DFT results

| formula | case | method | remark | result |
|---|---|---|---|---|
| Al substituting for Co at the Σ11 (113)[1-10] symmetric tilt grain boundary in fluorite CoSi2 | one solute atom per 0.94 nm² | RPBE | not checked against measurements | segregation energy from a substitutional site in bulk CoSi2 (negative if bound) (most stable site) -0.83 eV |
| Mn substituting for Si at the coincidence interface of Si-terminated CoSi2(111) with β-Si3N4(0001) | substituting for Si 0.7 Å from the interface plane, one solute atom per 0.49 nm², matched at 4:1 surface cells, rotated by 0°, Si3N4 strained by -1.2% and -1.2% | r2SCAN | not checked against measurements; an idealized interface, with no sites tried inside the Si3N4 | segregation energy from a substitutional site in bulk CoSi2 (negative if bound) 0.03 eV |
| As substituting for Si at the coincidence interface of Si-terminated CoSi2(111) with Ta-terminated WC-type TaN(0001) | substituting for Si 2.4 Å from the interface plane, one solute atom per 0.86 nm², matched at 7:12 surface cells, rotated by 10.9°, TaN strained by -2.2% and -2.2% | r2SCAN | not checked against measurements; an idealized interface, with no sites tried inside the TaN | segregation energy from a substitutional site in bulk CoSi2 (negative if bound) 0.07 eV |
| C on the Si site at the Si-terminated CoSi2(111)/Si-terminated 3C-SiC(111) coincidence interface | substituting for Si 2.3 Å from the interface plane, one solute atom per 1.10 nm², matched at 9:13 surface cells, rotated by 13.9°, SiC strained by 1.5% and 1.5% | r2SCAN | not checked against measurements; an idealized interface, with no sites tried inside the SiC | segregation energy from a substitutional site in bulk CoSi2 (negative if bound) -0.88 eV |
| C replacing Si at the coincidence-lattice interface between Ti(0001) and Si-terminated CoSi2(111) | substituting on the most open Si site, one solute atom per 0.86 nm², matched at 7:12 surface cells, rotated by 10.9°, Ti strained by -2.2% and -2.2% | r2SCAN | not checked against measurements; an idealized interface, with no sites tried inside the Ti; the partner has distorted; the host has moments that may be an artifact; the interface was relaxed in a higher electronic state | segregation energy from a substitutional site in bulk CoSi2 (negative if bound) 0.01 eV |
| P substituting for Si at the coincidence interface of Si-terminated CoSi2(111) with two sheets of graphene | substituting on the most open Si site, one solute atom per 1.10 nm², matched at 3:7 surface cells, rotated by 10.9°, graphene strained by 0.1% and 0.1% | r2SCAN+rVV10 | not checked against measurements; an idealized interface, with no sites tried inside the graphene | segregation energy from a substitutional site in bulk CoSi2 (negative if bound) -0.82 eV |
| P replacing Si at the coincidence-lattice interface between Ru(0001) and Si-terminated CoSi2(111) | substituting for Si 1.0 Å from the interface plane, one solute atom per 0.86 nm², matched at 7:13 surface cells, rotated by 5.2°, Ru strained by 2% and 2% | r2SCAN | not checked against measurements; an idealized interface, with no sites tried inside the Ru | segregation energy from a substitutional site in bulk CoSi2 (negative if bound) -0.23 eV |
| S substituting for Si at the coincidence interface of Si-terminated CoSi2(111) with N-terminated wurtzite AlN(000-1) | one solute atom per 1.10 nm², matched at 9:13 surface cells, rotated by 13.9°, AlN strained by 0.7% and 0.7% | r2SCAN | not checked against measurements; an idealized interface, with no sites tried inside the AlN | segregation energy from a substitutional site in bulk CoSi2 (negative if bound) (most stable site) -0.75 eV |
| Co substituting for Si at the coincidence interface of Si-terminated CoSi2(111) with bcc Ta(110) | one antisite atom per 1.22 nm², matched at 5:8 surface cells, rotated by 24.7°, Ta strained by 0.5% and -1.5% | PBEsol | not checked against measurements; an idealized interface, with no sites tried inside the Ta; the antisite atom relaxes over 1 Å off that site | segregation energy from a substitutional site in bulk CoSi2 (negative if bound) (most stable site) -1.32 eV |